DFT results

Crystal; Space group; Functional; Result
orthorhombic intermetallic SrAg7Al5; Imm2; r2SCAN; enthalpy of formation -0.17 eV atom⁻¹
trigonal PdAu2Sb6 (palladium gold antimonide); P-31m; r²SCAN+rVV10; electronic density of states N(EF) with SO coupling 0.37 per eV per atom
monoclinic Rb2PuO2Cl4; C2/m; r²SCAN+U; "Rb 4p PDOS per atom integrated over occupied states 6.0; centre of gravity of the occupied Rb 4p states with respect to the top of the valence band -8.61 eV; Pu 6d PDOS per atom integrated over occupied states 1.7; centre of gravity of the occupied Pu 6d states with respect to the top of the valence band -3.03 eV; Pu 5f PDOS per atom integrated over occupied states 4.9; centre of gravity of the occupied Pu 5f states with respect to the top of the valence band -2.02 eV"
RbNbSe3; Cmc21; r²SCAN+rVV10; "electric field gradient Vzz at Rb 1.79 ×10²¹ V/m²; ηQ(Rb) 0.25; unsigned quadrupole coupling constant (QCC) of Rb 5.77 MHz; highest nuclear quadrupole resonance frequency of rubidium 2.92 MHz; electric field gradient Vzz at Nb -6.94 ×10²¹ V/m²; ηQ(Nb) 0.23"
Nd5Ga3; I4/mcm; r2SCAN; "ρ × λ (worst axis) 56.0 ×10⁻¹⁶ Ω m²; spin polarization P of the electric current -7 %"
monoclinic intermetallic LaPt3Au9; C2/m; r2SCAN; "orbital-resolved DOS at EF for La 5d (eV⁻¹ per La atom) 0.25; orbital-resolved DOS at EF for La 4f (eV⁻¹ per La atom) 0.043; orbital-resolved DOS at EF for Pt 5d (eV⁻¹ per Pt atom) 0.30; orbital-resolved DOS at EF for Au 5d (eV⁻¹ per Au atom) 0.077"
orthorhombic Na4Zn2SnGe (sodium zinc tin germanide); Amm2; HSE06; theoretical band gap with SOC 0.00 eV
rhombohedral Rb2RuTa3O12 (rubidium ruthenium tantalum oxide); R-3m; r2SCAN; net spin moment 0.06 μB/atom
triclinic K3Gd(C2O4)3·3H2O; P-1; r²SCAN+rVV10; "stiffness coefficient c24 1.8 GPa; stiffness coefficient c25 5.7 GPa; stiffness coefficient c26 5.0 GPa; stiffness coefficient c34 3.9 GPa; stiffness coefficient c35 7.0 GPa; stiffness coefficient c36 2.6 GPa"
orthorhombic intermetallic TiNb5Mo6; Immm; r2SCAN; "reflectance at 450 nm 56 %; reflectance at 550 nm 55 %; reflectance at 633 nm 57 %; reflectance at 650 nm 58 %"
orthorhombic intermetallic YCu10Zn2; Fmmm; r2SCAN; "electric field gradient Vzz at Y 0.76 ×10²¹ V/m²; ηQ(Y) 0.59; electric field gradient Vzz at Zn -2.83 ×10²¹ V/m²; ηQ(Zn) 0.00; unsigned quadrupole coupling constant (QCC) of Zn 8.35 MHz; highest nuclear quadrupole resonance frequency of zinc 2.51 MHz"
rhombohedral Ni2PdPtTe6 (nickel palladium platinum telluride); R3; r2SCAN; enthalpy of formation -0.23 eV atom⁻¹